DFT results

SiO2/Si0.5Ge0.5(001) interface with the Si0.5Ge0.5 strained to Si, Si dangling bond (backed by two Si and one Ge, a centre of the Pb family) near the interface, 0.9 Å into the Si0.5Ge0.5 from interface 1, total charge 0, reaction: Si• + NH3 → Si-NH2 + H / r2SCAN meta-GGA (remark: one path at one site in one model; the bonds that change differ from those named; the released atom ends up bonded, not free; may include a change elsewhere in the stack; the products have a lower arrangement; not checked against measurements) / energy of the final state relative to the neutral dangling bond alone and NH3 in the gas: 0.01 eV